Within r2SCAN+rVV10, Ta(100) on top of t-HfO<sub>2</sub>(001) is found to have a minimum distance across the interface d<sub>min</sub> of 2.01 Å and an interface dipole of -0.27 eV.

Ni<sub>3</sub>S<sub>2</sub>(21-31) on top of Si<sub>2</sub>N<sub>2</sub>O(110) was studied in r2SCAN+rVV10, where its minimum distance across the interface d<sub>min</sub> equals 1.71 Å and its interface dipole equals -0.42 eV.

Within r2SCAN+rVV10, TiRu(100) on top of AgLaOS(001) is found to have a minimum distance across the interface d<sub>min</sub> of 2.36 Å.

Co<sub>2</sub>MnGa(111) on top of SnSe<sub>2</sub>(0001) was studied in r2SCAN+rVV10, where its minimum distance across the interface d<sub>min</sub> equals 2.34 Å and its interface dipole equals -1.37 eV.

Within r2SCAN+rVV10, V<sub>3</sub>S(100) on top of BaAu<sub>2</sub>P<sub>4</sub>(001) is found to have a minimum distance across the interface d<sub>min</sub> of 2.27 Å.

Within r2SCAN+rVV10, Fm-3m Rh(111) on C2/c Lu2SiO5(11-1) is found to have a minimum distance across the interface d<sub>min</sub> of 2.05 Å and an interface dipole of 1.72 eV.

Within r2SCAN+rVV10, Pm-3m VRh3(111) on P63/mmc WS2(0001) is found to have a minimum distance across the interface d<sub>min</sub> of 2.33 Å and an interface dipole of 0.48 eV.

Pm-3n Nb3Te(111) on P-3m1 HfSe2(0001) was studied in r2SCAN+rVV10, where its minimum distance across the interface d<sub>min</sub> equals 2.63 Å and its interface dipole equals -1.42 eV.

VIr<sub>3</sub>(100) on top of Cu<sub>2</sub>ZnSiTe<sub>4</sub>(001) was studied in r2SCAN+rVV10, where its minimum distance across the interface d<sub>min</sub> equals 2.61 Å and its interface dipole equals 0.57 eV.

Pm-3m Cu3Au(110) on I4/mmm CsAuCl3(112) was studied in r2SCAN+rVV10, where its minimum distance across the interface d<sub>min</sub> equals 2.30 Å and its interface dipole equals -1.17 eV.

Within r2SCAN+rVV10, ZnSe(110) on top of SrTa<sub>4</sub>O<sub>11</sub>(11-20) is found to have a minimum distance across the interface d<sub>min</sub> of 1.88 Å.

Within r2SCAN+rVV10, Pnma PtGe(001) on Pa-3 FeS2(100) is found to have a minimum distance across the interface d<sub>min</sub> of 2.29 Å and an interface dipole of -0.10 eV.